Computed values

| Formula | Symmetry | System | Functional | Remark | Net moment [μB/atom] |
|---|---|---|---|---|---|
| Co4GePt | P-6m2 | on the lattice of Co4GeSi | DFT-PBE | - | 0.81 |
| RuNi2Ge | Fm-3m | on the lattice of RuNi2Sn | RPBE | - | 0.45 |
| Ge2MoCrTe6 | - | sheet, -2% biaxial strain in its plane | DFT-PBEsol | - | 0.56 |
| TaNbMo2Co8 | P3m1 | +1% uniaxial strain along [1-100] | DFT-PBEsol | doubtful | 0.12 |
| CuCrNI | R3m | - | rev-vdW-DF2 | not the ground state | 0.80 |
| YLu3Fe4O12 | Pm | - | PBE+U | - | 0.00 |
| FeI3O9 | P63 | +1.6% uniaxial strain along [0001] | optB88-vdW | not the ground state; doubtful | 0.38 |
| La2CoFeO6 | P4/mmm | - | DFT-PBE | - | 0.45 |